{"compound": "PtCrK4F12", "space_group": "R-3m", "system": "+0.5% biaxial strain in the (0001) plane", "method": "DFT (PBE)", "out-of-plane strain normal to (0001) [%]": -0.452}
{"compound": "δ-MoN", "space_group": "P63mc", "system": "-2% biaxial strain in the (0001) plane", "method": "DFT (PBEsol)", "out-of-plane strain normal to (0001) [%]": 1.206}
{"compound": "MoTaS4", "space_group": "P-6m2", "system": "-1% biaxial strain in the (0001) plane", "method": "PBE+D3(BJ)", "out-of-plane strain normal to (0001) [%]": 0.263}
{"compound": "Ni3Co3FeMn", "space_group": "R-3m", "system": "-1.5% biaxial strain in the (0001) plane", "method": "DFT (PBEsol)", "out-of-plane strain normal to (0001) [%]": 0.673}